First-principles data

SiO2 on Si3N4 (model 2), N atom (bonded to 3 Si at 1.68 to 1.82 Å; 2.8 Å from the defect's centre; 6.6 Å into the amorphous Si3N4 from the interface) at an N dangling bond (backed by two Si) (charge -1; 5.1 Å into the amorphous Si3N4 from the interface) in a stack by PBEsol ΔSCF on HSE06 geometries (remark: atoms' shifts narrowly missed their lab check; one small model of the interface) -> N 1s CLS vs. mean BE inside defect-free a-Si3N4 -0.78 eV, initial-state contribution to the N 1s core-level shift relative to the mean line position inside defect-free amorphous Si3N4 -0.76 eV, core-hole relaxation contribution to the N 1s chemical shift vs. the defect-free a-Si3N4 interior average -0.02 eV
Al2SiO5 layer on the (0001) surface of GaN, N atom (bonded to 1 H at 1.02 Å and 3 Ga at 1.94 to 1.96 Å; 1.0 Å into the GaN from the interface at the N face (000-1) of GaN) in a stack by PBEsol ΔSCF on HSE06 geometries (remark: atoms' shifts narrowly missed their lab check; one small model of the interface) -> N 1s BE shift (reference: mean peak position inside the GaN) 0.84 eV, initial-state component of the nitrogen 1s chemical shift from the mean peak position inside the GaN 0.25 eV, N 1s final-state shift vs. the mean BE inside the GaN layer 0.59 eV
diamond cubic Si, N_i–C_i pair, charge -1, atom: N with 3 Si at 1.71 to 1.78 Å, part of the defect by HSE06 ΔSCF on r2SCAN geometries (remark: such values missed their lab check; one k-point can split like atoms by about 0.3 eV) -> N 1s core-level binding energy shift relative to substitutional N on the Si site in charge state -1 -0.75 eV
β-Si3N4 (0001) with surface densities of 6.0 nm⁻² for NH2 and 6.0 nm⁻² for NH, N atom (in C10H24MoN3; bonded to 2 C and Mo) of the adsorbed product of the step N-H* + Mo(NtBu)2(NMe2)2 → N-Mo(NtBu)2(NMe2)* + HNMe2, coverage 0.67 × 10¹⁴ cm⁻² by HSE06 ΔSCF on r2SCAN+rVV10 geometries (remark: not checked against measurements; the product may have lower forms) -> core-level N 1s binding-energy shift (relative to N bonded to 2 C and Mo in gaseous Mo(NtBu)2(NMe2)2) -0.77 eV
SiO2(101) (α-cristobalite, single SiOH: 4.9 nm⁻²), N atom (in C11H24N3Zr; bonded to 2 C and Zr; accepting an H bond from O; one of 2 alike) of reacted ZrCp(NMe2)3 (turned into C11H24N3Zr (with H from the slab, on O)), coverage 0.61 × 10¹⁴ cm⁻² by PBEsol ΔSCF on r2SCAN+rVV10 geometries (remark: not checked against measurements; other products may be lower) -> N 1s core-level shift relative to N bonded to 2 C and Zr in gas-phase ZrCp(NMe2)3 0.16 eV
monoclinic HfO2 in P21/c, No. 14, N_O–F_O pair, charge 0, on the O site with 3 Hf at 2.04 to 2.14 Å and the O site with 4 Hf at 2.14 to 2.25 Å, atom: N with 4 Hf at 2.11 to 2.19 Å, 1 F at 2.54 Å and 3 O at 2.63 to 2.72 Å, part of the defect by PBEsol ΔSCF on r2SCAN geometries (remark: such values missed their lab check) -> N 1s core-level binding energy shift relative to substitutional N on the O site in charge state -1 0.35 eV
bare Rh(111) surface, N atom (bonded to 2 C and Zr) of intact adsorbed Zr(NMe2)4, coverage 1.01 × 10¹⁴ cm⁻² by r2SCAN ΔSCF on r2SCAN+rVV10 geometries (remark: not checked against measurements; the hole is probably overscreened in this small cell; a charge-transfer final state, so the main line may lie higher) -> N 1s core-level shift with respect to N bound to 2 C and Zr in gaseous TDMAZ after adding the adsorbate-free surface's work function 0.14 eV, final-state (screening) part of the N 1s shift (relative to N bonded to 2 C and Zr in gaseous Zr(NMe2)4, after adding the adsorbate-free surface's work function) -1.56 eV
AlN (0001) face with adsorbed fluorine (F/top-layer Al atomic ratio = 0.75), surface N atom (bonded to 4 Al; 2.5 Å below the surface's top heavy atom; one of 5 alike) by r2SCAN ΔSCF on r2SCAN+rVV10 geometries (remark: its lab check passed, but had no case like this; the slab has an unscreened polarization field; the slab's own field lowers the top's lines by roughly 0.55 eV against the substrate's) -> nitrogen 1s core-electron binding energy shift (ΔCEBE) from the same level in the substrate -0.45 eV, initial-state contribution to the substrate-referenced nitrogen 1s binding-energy shift -0.73 eV